First-principles data

* Ba2PtAu2 (space group Cmcm), (010) surface: r²SCAN specific surface energy 0.3 J/m²
* orthorhombic perovskite CaHfO₃: r²SCAN+U ΔSCF, scaled to measurement est. first 4f-to-5d transition energy of Ce(III) in absorption 3.83 eV
* FeCoAs (space group F-43m), (110) surface: r²SCAN vacuum work function 4.5 eV
* (101̄4) Pd₃Se₂ surface (space group No. 155), slab: large: learned potential, on a structure that it relaxed and DFT didn't ΔE_C* (MLFF energy and relaxation, not DFT-relaxed) 3.29 eV, adsorption energy of CH₃ predicted by a machine-learned interatomic potential on its own optimized structure, with no DFT optimization 0.70 eV, MLIP adsorption energy of C relative to that of CH₃ (MLIP-relaxed structure, no DFT relaxation) 2.59 eV
* Al₂GeO₅ (space group No. 15): HSE06 calculated energy gap 6.3 eV
* K₂CuSiO₄ (space group No. 29): r²SCAN density ρ 3.44 g/cc, energy relative to the most stable decomposition products 66 meV/atom, cohesive energy (E_coh) 4.73 eV/atom
* (101) SrAl₂C₂ surface (space group No. 70): r²SCAN IP 3.1 eV
* CuAlP₂Se₆ (space group No. 146): vdW-DF3-opt2 volume 23 Å^3/atom